Within rev-vdW-DF2, CuFeSeTe (space group Pmm2, No. 25) is found to have a magnetization M of 0.7 Bohr magnetons per atom.